First-principles data

Formula & Symmetry & System & Theory & Remark & Result \\
\hline
orthorhombic VWNb2O8(010) surface & Cmm2 & film thickness 6.8 Å & HSE03 & not the ground state & largest single-site spin moment (m_max) 1.665 Bohr magnetons \\
orthorhombic Ta2O5 & Cmmm & point defect Nb_Ta, 1/8 substitution & AM05 & doubtful: it includes the strain energy of another functional's geometry & substitution energy 0.59 eV \\